Calculated properties

Ta2Nb2CN3 (P3m1), +1.5% biaxial strain in the (0001) plane, other dimensions held | DFT-PBE | N(E) within ~0.2 eV of E$_{F}$: 0.276 states/eV per atom | E$_{strain}$: 11.29 meV/atom | average in-plane stress (tensile positive): 11.02 GPa